Simulation summary

With r2SCAN ΔSCF on r2SCAN+rVV10 geometries, we obtain for an N atom (in C9H16HfN2; bonded to 2 C and Hf; accepting an H bond from O) of the adsorbed product of the step O-Hf(C5H5)(NMe2)2* + H → O-Hf(C5H5)(NMe2)(NMeCH2)* + H2 (earlier: HfCp(NMe2)3 binds at O-H and loses NMe2 as HNMe2) on α-cristobalite SiO2(101) with 4.9 Q³ silanols/nm² (at a coverage of 0.61/nm²) (remark: not checked against measurements; the product may have lower forms) a BE(N 1s) − BE(N 1s of N bound to 2 C and one Hf in gas-phase HfCp(NMe2)3) of 0.53 eV, a N 1s core-level shift in the initial-state approximation, referenced to N bonded to 2 C and Hf in gaseous tris(dimethylamido)cyclopentadienylhafnium of 1.03 eV and a N 1s final-state shift with respect to N bonded to 2 C and Hf in the free HfCp(NMe2)3 molecule of -0.50 eV. With PBEsol ΔSCF on r2SCAN geometries, we obtain for the complex formed by a P-on-N substitution and a Ga self-interstitial in wurtzite gallium(III) nitride in P6_3mc (charge +3, atom: N with 5 Ga at 1.98 to 2.11 Å, 2.0 Å from the defect) (remark: such values missed their lab check) a N 1s BE shift vs. pristine crystal of 1.68 eV. Calculations on an N atom (bonded to 6 Ta at 2.17 to 2.30 Å; 3.1 Å from the defect's centre; 2.2 Å into the electrode from the electrode's outer plane) at an N vacancy (4.4 Å into the electrode from the electrode's outer plane) in a stack of TaN(001)/a-HfO2/TaN(001) MIM structure with 4.8 added oxygen atoms per nm² with LAK ΔSCF on r2SCAN geometries (remark: atoms' shifts narrowly missed their lab check; one small model of the interface; the stack has a lower, rebuilt form) yield a N 1s core-level shift (CLS) referenced to the same atom in the defect-free cell of -0.18 eV. With PBEsol ΔSCF on r2SCAN+rVV10 geometries, we obtain for an N atom (bonded to 3 C, and to Ru of the surface) of intact adsorbed NEt3 on bare Ru(0001) (coverage 0.99 per nm²) (remark: not checked against measurements) a core-level N 1s binding-energy shift (relative to N bonded to 3 C in gaseous NEt3, after adding the adsorbate-free surface's work function) of 0.80 eV. With PBEsol ΔSCF on r2SCAN+rVV10 geometries, we obtain for an N atom (in C10H24MoN3; bonded to C and Mo) of the adsorbed product of the step O-H* + Mo(NtBu)2(NMe2)2 → O-Mo(NtBu)2(NMe2)* + HNMe2 on hydroxylated monoclinic HfO2(-111), with 2.3 terminal OH and 2.3 bridging OH per nm² (coverage 0.76 per nm²) (remark: not checked against measurements; the product may have lower forms) a core-level N 1s binding-energy shift (relative to N bonded to C and Mo in gaseous Mo(NtBu)2(NMe2)2) of 0.49 eV. Calculations on an N atom (in C2H6N; bonded to 2 C, and to Ti of the surface) of the adsorbed product of the step Hf(NMe2)4 → Hf(NMe2)3* + NMe2* on bare anatase-phase TiO2 (101) substrate (at a coverage of 0.86/nm²) with HSE06 ΔSCF on r2SCAN+rVV10 geometries (remark: not checked against measurements; the product may have lower forms) yield a N 1s XPS chemical shift vs. N bonded to 2 C and one Hf in gaseous tetrakis(dimethylamido)hafnium of -0.08 eV. With HSE06 ΔSCF on r2SCAN+rVV10 geometries, we obtain for an N atom (bonded to 2 C and Al; accepting an H bond from N; one of 3 alike) of intact adsorbed Al(NMe2)3 on β-Si3N4(0001) surface with 6.0 NH2 and 6.0 NH groups per nm² (at a coverage of 0.67/nm²) (remark: not checked against measurements) a N 1s binding energy shift relative to N bonded to 2 C and Al in gas-phase Al(NMe2)3 of -2.23 eV. With r2SCAN ΔSCF on r2SCAN+rVV10 geometries, we obtain for an N atom (bonded to 2 H and C, and to Ti of the surface) of intact adsorbed aniline on bare TiN(100) (coverage 0.86 per nm²) (remark: not checked against measurements) a core-level N 1s binding-energy shift (relative to N bonded to 2 H and C in gaseous aniline, after adding the adsorbate-free surface's work function) of -1.32 eV, an initial-state part of the N 1s shift (relative to N bonded to 2 H and C in gaseous aniline, after adding the adsorbate-free surface's work function) of 1.23 eV and a final-state (screening) part of the N 1s shift (relative to N bonded to 2 H and C in gaseous aniline, after adding the adsorbate-free surface's work function) of -2.55 eV.